DFT results

amorphous SiO<sub>2</sub> with 4.1×10¹⁴ OH/cm², trimethoxy(phenyl)silane adsorbed, 1.45 nm² supercell | transition-state theory on r²SCAN+rVV10 (remark: not checked against measurements; one patch of a glass that a learned potential made; the slab has a lower form) | k<sub>B</sub> T² d ln k<sub>des</sub>/dT for molecular desorption at 250 °C 1.35 eV | log10(ν<sub>des</sub> / s⁻¹) for desorption of the intact molecule at 250 °C 20.0 | log10 k<sub>des</sub> (k<sub>des</sub> in s⁻¹) for desorption of the intact molecule at 150 °C 3.9 | log10 k<sub>des</sub> (k<sub>des</sub> in s⁻¹) for desorption of the intact molecule at 250 °C 7.0 | log10 k<sub>des</sub> (k<sub>des</sub> in s⁻¹) for desorption of the intact molecule at 350 °C 9.1 | log10 k<sub>des</sub> (k<sub>des</sub> in s⁻¹) for desorption of the intact molecule at 450 °C 10.6